{"compound": "ZrTi5", "space_group": "P-62m", "system": "(10-10) surface, 8.9 Å film", "method": "BEEF-vdW", "E_vac − EF [eV]": 3.41}
{"compound": "Y6Ge2SbSe3", "space_group": "P-1", "system": "neutral Ge vacancy, 36-atom cell", "method": "HISS", "DOS within ~0.4 eV of EF [states/eV per atom]": 0.250}
{"compound": "NpRh3", "space_group": "R-3m", "method": "HSE06", "DOS within ~0.4 eV of EF [states/eV per atom]": 0.715, "spin polarization near the Fermi level [%]": 17.19, "maximum local spin moment [μB]": 2.875}
{"compound": "(001)-oriented Mg4PdBi surface", "space_group": "C2/c", "system": "d_slab = 5.3 Å", "method": "TM", "remark": "doubtful: it includes the strain energy of another functional's geometry", "surface energy [J/m2]": 0.89}
{"compound": "(110)-oriented NaCuC2 surface", "space_group": "P4/mmm", "system": "d_slab = 13.1 Å", "method": "HSE06", "electron affinity [eV]": 3.57}
{"compound": "WMo4S4Se6", "space_group": "Cm", "system": "sheet, 1-layer", "method": "HSE06+D3(BJ)", "calculated direct band gap [eV]": 2.088}
{"compound": "(110)-oriented ZnTe surface", "space_group": "F-43m", "system": "d_slab = 4.3 Å", "measured": "ZnTe (cubic, F-43m): electron affinity = 3.5 eV", "method": "LDA", "electron affinity [eV]": 3.04}
{"compound": "(100)-oriented alpha-Sr2VO4 surface", "space_group": "I4/mmm", "system": "d_slab = 7.6 Å", "method": "HSE06", "remark": "doubtful", "E_vac − EF [eV]": 2.88}
{"compound": "W3Si5C8", "space_group": "Cm", "system": "neutral Si-on-C antisite (site 4 of 8), 32-atom cell", "method": "r2SCAN+SOC", "DOS within ~0.4 eV of EF [states/eV per atom]": 0.199}
{"compound": "CaAg4P2", "space_group": "P4_2/mnm", "system": "neutral Ag-on-Ca antisite (Ag(Ca)), 28-atom supercell, referenced to the pure elements", "method": "r²SCAN", "formation energy [eV]": 3.85}
{"compound": "RbAlO2", "space_group": "I-42d", "method": "SevenNet-l3i5 (machine-learned potential)", "compression modulus [GPa]": 70}
{"compound": "RbNaPtF6", "space_group": "P312", "system": "neutral Rb interstitial, 27-atom cell", "method": "r²SCAN", "displacement d_max of the most displaced host atom [Å]": 0.294}
{"compound": "(11-20)-oriented CsRbLa2O4 surface", "space_group": "P-6m2", "system": "d_slab = 7.4 Å", "method": "r²SCAN", "valence band maximum below the vacuum level [eV]": 2.89}
{"compound": "stannite-type Cu2ZnGeTe4", "system": "Re substituting for Zn (Re(Zn)), 1/4 substitution", "method": "HSE06", "calculated HOMO-LUMO gap [eV]": 0.000}
{"compound": "(110)-oriented Rb2PdF3Cl surface", "space_group": "Amm2", "system": "d_slab = 7.1 Å", "method": "r2SCAN+SOC", "calculated direct band gap [eV]": 2.188}
{"compound": "(10-10)-oriented MgCuP surface", "space_group": "P-62m", "system": "d_slab = 21.7 Å", "method": "r2SCAN+rVV10", "surface energy [J/m2]": 1.31}